GW (G0W0@PBE) predicts that trigonal zirconium disulphide (ZrS2) (space group P-3m1) has a calculated min. direct gap of 2.365 eV. PBEsol gives cubic RbCdF3 (space group Pm-3m) (+0.75% shear strain between [001] and [110]) a strain energy per atom of 0.043 meV/atom and a tangential stress of 0.123 GPa. PBE predicts that ZnCdTe2 (space group I-42d) has a calculated E_gap of 0.98 eV. PBE predicts that rhombohedral ordered Sc0.5Ga0.5N (space group R-3m) has a mean atomic volume of 10.6 A^3/atom.